Computed values

YGa2AlN4 (Pmm2), neutral Y-on-Ga antisite, 32-atom cell, from the pure elements
functional: r2SCAN+D3(BJ)-ATM
formation enthalpy: -1.65 eV

Y2Pt8P (Cm, #8), neutral O_i, 33-atom cell, from the pure elements
functional: DFT-r2SCAN
formation enthalpy: -1.62 eV

Ca2Au2PSb (P3m1), neutral Ca vacancy (site 2 of 2), 24-atom cell, from the pure elements
functional: DFT-HSE06
remark: doubtful: it includes the strain energy of another functional's geometry
formation enthalpy: 3.10 eV

AgCu2VSe4 (P-42m, #111), neutral Va_Ag, 32-atom cell, from the pure elements
functional: DFT-r2SCAN
formation enthalpy: 0.67 eV